First-principles data

orthorhombic CsPbBr3 (Pnma) (uniaxial strain ∥ [010]: -2.4%, transverse dimensions constant) was studied in MACE-MPA-0 (machine-learned potential), where its total energy per atom referenced to zero strain equals 1.868 meV per atom and its uniaxial stress (tension positive) equals -0.616 GPa.